a film of α-Al(111) on hexagonal CuS(0001) was studied in r2SCAN+rVV10, where its ideal work of separation equals 1.37 J/m^2, its minimum atom–atom distance between film and substrate equals 2.45 Å and its ΔΦ (Al relative to CuS) equals -1.48 eV.
Within r2SCAN+rVV10, a film of orthorhombic Bi2SiO5(100) on rhombohedral MnTiO3(01-12) is found to have an ideal work of separation of 1.66 J/m^2.
Within r2SCAN+rVV10, Cmcm TiSi2(010) on Cmcm BaPd(010) (remark: the work of separation and contact potential missed their lab checks) is found to have an ideal work of separation of 1.28 J/m^2 and a ΔΦ (TiSi2 relative to BaPd) of 2.78 eV.
Within r2SCAN+rVV10, a film of tetragonal BaTe3(001) on cubic Cu3TaS4(100) is found to have an ideal work of separation of 0.22 J/m^2 and an interface dipole potential step ΔV of -1.16 eV.
a film of cubic InP(110) on SiO2(100) (I-42d) was studied in r2SCAN+rVV10, where its ideal work of separation equals 0.63 J/m^2 and its interface dipole potential step ΔV equals -0.26 eV.
TiN(001)/rock salt-structured LiCl(001) was studied in r2SCAN+rVV10 (remark: this method failed a lab check: a work of adhesion's change between two substrates), where its ideal work of separation equals 0.37 J/m^2.
a film of trigonal CdAs2O6(10-12) on SiO2(001) (I-42d) was studied in r2SCAN+rVV10, where its ideal work of separation equals 0.85 J/m^2 and its interface dipole potential step ΔV equals -0.12 eV.
Within r2SCAN+rVV10, Fd-3m SrPd2(111) on Cmc21 Si2N2O(100) (remark: this method failed a lab check: work of separation) is found to have an ideal work of separation of 2.47 J/m^2.
a film of trigonal SiO2(01-11) on chalcopyrite CuAlTe2(110) was studied in r2SCAN+rVV10, where its ideal work of separation equals 0.44 J/m^2.
a film of orthorhombic AlGaN2(010) [wurtzite (10-10)] on post-perovskite CaPtO3(001) was studied in r2SCAN+rVV10, where its ideal work of separation equals 3.69 J/m^2 and its interface dipole potential step ΔV equals -1.26 eV.
a film of tetragonal AgTaF6(102) on trigonal GeO2(10-11) was studied in r2SCAN+rVV10, where its ideal work of separation equals 0.39 J/m^2 and its interface dipole potential step ΔV equals 0.89 eV.
a film of Fe2P-type Pd2Si(10-10) on zircon-type YVO4(100) was studied in r2SCAN+rVV10 (remark: this method failed a lab check: work of separation), where its ideal work of separation equals 1.11 J/m^2.
Within r2SCAN+rVV10, a film of hexagonal Tb(10-10) on tetragonal NbAs(001) (remark: the work of separation and contact potential missed their lab checks) is found to have an ideal work of separation of 2.32 J/m^2 and a ΔΦ (Tb relative to NbAs) of -1.04 eV.
P-4m2 AlInP2(001) [zincblende (100)] on Fm-3m YN(100) was studied in r2SCAN+rVV10, where its ideal work of separation equals 1.71 J/m^2, its minimum atom–atom distance between film and substrate equals 1.88 Å and its interface dipole potential step ΔV equals 1.70 eV.
a film of orthorhombic LaYO3(100) on tetragonal AlGaAs2(001) [zincblende (100)] was studied in r2SCAN+rVV10, where its ideal work of separation equals 1.46 J/m^2 and its interface dipole potential step ΔV equals -2.05 eV.
a film of tetragonal NbAs(001) on orthorhombic RuSb2(101) was studied in r2SCAN+rVV10 (remark: this method failed a lab check: work of separation), where its ideal work of separation equals 1.81 J/m^2.